{"compound": "second transition state in the aqueous cleavage of the Si-F bond of Si(SiH3)3-F (a cluster model of silicon after a halogen's etch) by water (helped by F⁻)", "system": "3 further explicit waters, etchant at 1 mol/L, associative path; at this point: Si-F breaks", "method": "B3LYP-D4/C-PCM", "r(Si–F_leaving) [Å]": 2.153, "absolute value of the imaginary frequency [1/cm]": 101}
{"compound": "a-InZnO (In:Zn = 1:2)", "system": "O atom (bonded to 1 In and 3 Zn at 1.98 to 2.15 Å), defect-free, quenched sample 2", "method": "r2SCAN with semicore states", "remark": "such values missed their lab check; a learned potential made the glass", "electric quadrupole coupling constant C_Q of the O-17 nucleus [MHz]": 3.09}
{"compound": "bare α-Al2O3(0001)", "system": "band of the rock of CH3 bonded to Si (mixed with the antisymmetric Si-C stretch of CH3 bonded to Si; the 3rd highest in wavenumber of 3 such; 2 modes per cell) at the reacting site after the step SiMe3(NMe2) → SiMe3* + NMe2*, 1.4 nm² cell", "method": "r2SCAN+rVV10", "remark": "the product may have lower forms", "relative weight of the specified vibration in the band [%]": 71}
{"compound": "amorphous HfO2 film surface with an areal OH density of 6.7/nm²", "system": "(cyclopentadienyl)trimethoxohafnium adsorbed, 1.19 nm² cell", "method": "transition-state theory on r2SCAN+rVV10", "remark": "not checked against measurements; one patch of a glass that a learned potential made", "kB T² d ln k_des/dT for molecular desorption at 250 °C [eV]": 2.78, "log10 of the frequency factor for molecular desorption in s⁻¹ at 250 °C": 24.8, "log10 of the rate coefficient for molecular desorption in s⁻¹ at 150 °C": -8.3, "log10 of the rate coefficient for molecular desorption in s⁻¹ at 250 °C": -2.0, "log10 of the rate coefficient for molecular desorption in s⁻¹ at 350 °C": 2.3, "log10 of the rate coefficient for molecular desorption in s⁻¹ at 450 °C": 5.4}
{"compound": "polar Pca2₁ phase of HfO2 with 6.25 cat.% Mg and compensating vacancies on 3.12% of O sites", "system": "stress-free, one quasi-random Hf30Mg2O62 cell, lowest unconstrained path found for polarization reversal in 32 formula units", "method": "r2SCAN+rVV10", "remark": "not checked against measurements", "energy barrier for polarization reversal [meV per formula unit]": 38.2}
{"compound": "aqueous conversion of [Sr(OH)2(H2O)6] (distorted square antiprismatic, singlet) to [Sr(OH)2(H2O)5] (capped trigonal prismatic, singlet)", "system": "balanced by liquid water", "method": "r2SCAN-D4/SMD//B3LYP-D4 with no outer waters", "remark": "not checked against measurements", "standard free energy change ΔG° at 25 °C [kJ/mol]": 0.9}
{"compound": "Cd-for-Sn substitution in a freestanding 1T-phase SnS2 monolayer", "method": "HSE06 hybrid DFT", "stable charge state at midgap Fermi level [e]": 0.00, "upper limit of the stable charge-state range [e]": 1, "most negative stable charge state [e]": -2}
{"compound": "clean (100) surface of TiN", "system": "reaction RuO4 → RuO3* + O* at a full inhibitor layer of N,N-dimethylaniline (bound by PhNMe2 → C8H10N* + ½ H2; 2.2 per nm²), 1.78 nm² cell", "method": "rev-vdW-DF2//r2SCAN+rVV10", "remark": "not checked against measurements; an unconfirmed saddle; its electronic state is in doubt", "transition-state energy relative to the separated reactants [eV]": -4.30, "ΔE‡ shift of the TS level by the inhibitor (inhibited − uninhibited, best site on each) [eV]": 1.32}
{"compound": "gas-phase dissociation α-terpinene → C7H9 (SMILES CC1=CC=[C]CC1) + iPr", "system": "parent molecule: 1-isopropyl-4-methyl-1,3-cyclohexadiene", "method": "PBE0-D3(BJ)//ωB97X-D3(BJ)", "remark": "not checked against measurements", "bond dissociation energy D_0 [eV]": 4.08}
{"compound": "vapor-phase conversion of SnCl4 and SiH2I2 into SnCl3I and SiH2ClI by exchange of ligands", "method": "transition-state theory with Eckart tunneling on r2SCAN-D4//ωB97X-D3(BJ)", "remark": "not checked against measurements", "log10 of the high-pressure-limit rate constant (cm³ molecule⁻¹ s⁻¹) at 100 °C": -27.8, "log10 of the high-pressure-limit rate constant (cm³ molecule⁻¹ s⁻¹) at 200 °C": -25.0, "log10 of the high-pressure-limit rate constant (cm³ molecule⁻¹ s⁻¹) at 300 °C": -23.2, "log10 of the high-pressure-limit rate constant (cm³ molecule⁻¹ s⁻¹) at 400 °C": -21.9}
{"compound": "C adatom defect in free-standing monolayer InSe", "method": "rev-vdW-DF2", "stable charge state at midgap Fermi level [e]": 0.00}
{"compound": "SiCH3* dissociation to CH3* + Si* at the Si-terminated Mo3Si(110) surface", "method": "harmonic transition-state theory on RPBE//rev-vdW-DF2", "log10(kf/s⁻¹) at 200 °C": 0.0, "log10(kf/s⁻¹) at 300 °C": 2.2, "log10(kf/s⁻¹) at 400 °C": 3.7, "log10 of the reverse rate constant in s⁻¹ at 300 °C, per site at unit coverages": 4.1}
{"compound": "IrAl", "space_group": "Pm-3m", "system": "unsupported (100) film with a thickness of 0.75 nm, made, 5 atomic layers, both faces Al-terminated, 300 K, current along [010]", "method": "r2SCAN meta-GGA", "remark": "not checked against measurements; magnetic here, unlike the bulk, perhaps spuriously", "ballistic conductance per unit width at E − EF = -0.2 eV [G₀/nm]": 4.73, "ballistic conductance per unit width at E − EF = -0.1 eV [G₀/nm]": 4.38, "ballistic conductance per unit width at E − EF = +0.1 eV [G₀/nm]": 4.34, "ballistic conductance per unit width at E − EF = +0.2 eV [G₀/nm]": 4.84}
{"compound": "Ti5Si3", "space_group": "P6_3/mcm", "system": "cobalt hopping between interstitial positions", "method": "r2SCAN meta-GGA", "μ(Co) at the transition state [μ_B]": 0.56, "saddle-point relaxation volume [Å3]": 10.2, "shortest Co-Ti interatomic distance at the saddle point [Å]": 2.23, "shortest Co-Si interatomic distance at the saddle point [Å]": 2.64}
{"compound": "layered hexagonal (held flat) AlN with Ca on 12.5% of the cation sites and Ti on 12.5% of the cation sites", "system": "stress-free, one quasi-random Al36Ca6Ti6N48 cell", "method": "HSE06 on r2SCAN+rVV10 geometries", "remark": "this method missed its lab check", "calculated band-gap energy (counting any defect levels) [eV]": 2.0}
{"compound": "amorphous SiO2 with 4.1 OH per nm²", "system": "bis(acetylacetonato)dicarbonylruthenium adsorbed on a full inhibitor layer of bis(dimethylamino)dimethylsilane (bound by SiMe2(NMe2)2 + H* → SiC4H12N* + C2H7N; 2.1 per nm²), less one molecule per cell,, 1.45 nm² cell", "method": "ωB97M-V//r2SCAN+rVV10", "remark": "not checked against measurements; one patch of a glass that a learned potential made; the reference layer relaxed to a lower form; the slab has a lower form", "molecular adsorption energy (negative if bound) [eV]": -1.32}
{"compound": "the gas-phase ion-pair formation e⁻ + BCl2(NMe3) → BCl2⁻ + NMe3⁺ + e⁻", "method": "ωB97M-V//ωB97X-D3(BJ)", "remark": "not checked against measurements", "0 K thermochemical limit for the reaction [eV]": 7.72}
{"compound": "ZnInGaO4", "space_group": "R3m", "system": "yttrium substitutional on zinc (Y_Zn), ordered model, charge +1, no free-carrier scattering, 1e20 defects/cm³, averaged over directions", "method": "PBEsol (partly with r2SCAN force constants) + T-matrix and Boltzmann transport", "remark": "the same calculation in r2SCAN missed its lab check on dopants that give free carriers; the real, disordered material conducts heat much less well", "lattice thermal conductivity at room temperature with defect scattering from the mass difference only [W/m-K]": 22.6}
{"compound": "RuAl", "space_group": "Pm-3m", "system": "crystal surface cut parallel to the (5 -1 1) plane, unreconstructed, vicinal to Al-ended (100), lowest-energy edge termination in PBEsol at midway chemical potentials, whose least coordinated atom is Al with 6 neighbours, stoichiometric", "method": "RPBE on rescaled PBEsol geometries", "remark": "not checked against measurements", "work function [eV]": 3.7}
{"compound": "SiH3SiH* dissociation to SiH3* and SiH* on the silicon-terminated (021) surface of C49-phase TiSi2 (a < c < b setting)", "method": "r2SCAN+rVV10//rev-vdW-DF2", "remark": "not checked against measurements", "ΔrE for separately adsorbed species [eV]": -0.74}
{"compound": "vitreous GeS2", "system": "one H2 molecule, at one cell's lowest site, centred 3.36 Å from the nearest atom of the undisturbed glass, closest contact H to S 3.13 Å", "method": "r2SCAN on r2SCAN+rVV10 geometries", "remark": "not checked against measurements; a learned potential made the glass", "incorporation energy E_inc (free-gas reference, negative means bound) [eV]": -0.02}
{"compound": "substrate-free ZrO2 film with a thickness of 6 cation layers, cut parallel to the (001) plane of the polar Pca21 crystal", "system": "polar axis c, with 1 NH3 taken up on each face per 27 Å² cell, faces named by its polarization as cut", "method": "PBEsol on r2SCAN+rVV10 geometries", "remark": "not checked against measurements; the film left that phase as it relaxed, and what it became depends on the search; sensitive to the arrangement of H", "vacuum level step across the film (positive-polarization side minus negative-polarization side) [eV]": 0.00}
{"compound": "bare Rh(111)", "system": "S atom (bonded to 3 Rh of the surface) of reacted COS (split into CO (on Rh) and S (on Rh)), coverage 1.01 per nm²", "method": "PBEsol ΔSCF on r2SCAN+rVV10 geometries", "remark": "its lab check passed, but had no case like this; other products may be lower", "S 2p3/2 BE (vs. EF, one-point calibration to experiment) [eV]": 161.76}
{"compound": "H/Ge(100)-(2×1) at one H per dimer atom", "system": "reaction BuSH → SBu* + H* (by S-H scission; BuSH = butanethiol), 1.28 nm² cell", "method": "optB88-vdW//r2SCAN+rVV10", "remark": "not checked against measurements", "reaction energy to the adsorbed products, relative to the separated reactants [eV]": -0.55}
{"compound": "gaseous BFBr", "system": "name: bromofluoroboron", "method": "PBE0-D3(BJ)//ωB97X-D3(BJ)", "adiabatic ionization energy [eV]": 7.80}
{"compound": "polar orthorhombic (Pca21) ZrO2 with La on 3.12% of the cation sites and Nb on 3.12% of the cation sites", "system": "stress-free, one quasi-random Zr30LaNbO64 cell, uniform polarization reversal with the polar and spacer layers swapping roles", "method": "r2SCAN+rVV10", "mean anion displacement between the two polarization states, relative to the cations [Å]": 0.570, "effective charge of an anion over its travel [e]": -1.97}
{"compound": "an O vacancy with added 2 H near the interface of amorphous Al2O3 on amorphous InGa3Zn2O8", "system": "4.9 Å into the amorphous InGa3Zn2O8 from interface 1", "method": "HSE06 hybrid DFT", "remark": "one site in one model; the passivant doesn't stay bonded at the defect", "net magnetic moment (spin only) in charge state +3 [μ_B]": 1, "largest Hirshfeld atomic magnetic moment, on In, in charge state +3 [μ_B]": 0.29}
{"compound": "amorphous mixed oxide of indium, gallium and zinc in the atomic proportions 1:3:2", "system": "Zn atom (bonded to 4 O at 1.93 to 2.02 Å), defect-free, quenched sample 7", "method": "r2SCAN meta-GGA", "remark": "such values missed their lab check; a learned potential made the glass", "⁶⁷Zn NQCC (C_Q) [MHz]": 22.7, "EFG tensor asymmetry": 0.52}
{"compound": "CO2 adsorbed on Si-terminated tetragonal MoSi2(112) precovered with 12.1 O per nm²", "system": "1.24 nm² cell", "method": "rev-vdW-DF2", "remark": "the surface itself rearranges; the layer has a lower arrangement that the search missed; may include a further rebuilding of the surface", "longest oxygen-carbon bond length in the adsorbate [Å]": 1.18}
{"compound": "bilayer of α-In2Se3-type Ga2Se3 (fourfold side down) on α-In2Se3-type Ga2Se3 (fourfold side up) sliding from AcBbA BaAcB to AcBbA CbBaC stacking", "system": "sites lettered from the bottom, anions in capitals", "method": "rev-vdW-DF2", "remark": "not checked against measurements", "lattice const. (fixed to the 1L value) [Å]": 3.808}
{"compound": "gas-phase reaction InH3(py) → InH3 + pyridine", "system": "py: pyridine", "method": "a collision-limit estimate on CCSD(T)//PBE0-D3(BJ)", "remark": "not checked against measurements", "upper bound on log10(k∞/s⁻¹) at 200 °C": 8.1, "upper bound on log10(k∞/s⁻¹) at 300 °C": 9.7, "upper bound on log10(k∞/s⁻¹) at 400 °C": 10.8}
{"compound": "a-InGaO (In:Ga = 3:1)", "system": "Ga atom (with a share of the trapped electrons; neighbours O at 1.87, 2.00, 2.04 and 2.08 Å; nearest metal In at 2.64 Å; 1.99 Å from the defect) at an O vacancy (charge 0; the missing O was bonded to 1 In and 2 Ga; nearest metals Ga at 2.0 Å, In at 2.0 Å, Ga at 2.7 Å, Ga at 3.2 Å and In at 3.5 Å)", "method": "HSE06 on r2SCAN geometries", "remark": "such values missed their lab check; a learned potential made the glass", "⁷¹Ga quadrupole coupling C_Q (eQV_zz/h) [MHz]": -11.1, "EFG tensor asymmetry": 0.16}